Simulation summary

Within HSE06 ΔSCF on r²SCAN+rVV10 geometries, a Zn atom (bonded to 2 Cl, and to 2 O of the surface) of intact adsorbed ZnCl2 on amorphous InGaZnO4 with 6.9 OH per nm² (coverage 0.86 per nm²) (remark: its lab check passed, but had no case like this; one small patch, and a learned potential made the glass; the surface is metastable, as it has a lower form; a bond of the surface opens) is found to have a Zn 2p3/2 BE shift from the substrate signal of 1.22 eV.